Relaxed structures from a DFT study of the gas-phase ligand exchange TiH2Br2 + BH3 → TiH3Br + BH2Br

They can include metastable forms and fragments. Learned potentials proposed many of the starting structures.

The reactants' complex (1 B, 2 Br, 5 H and 1 Ti atoms, singlet), relaxed in ωB97X-D3(BJ):
9
pbc="F F F"
Ti 0.258 -0.392 -0.685
Br -0.609 0.191 -2.756
Br 2.418 -1.23 -0.806
H -0.551 -1.803 -0.461
H -0.634 1.23 -0.079
B -0.325 0.701 1.014
H -0.686 1.272 1.991
H -0.783 -0.487 0.873
H 0.91 0.517 0.909
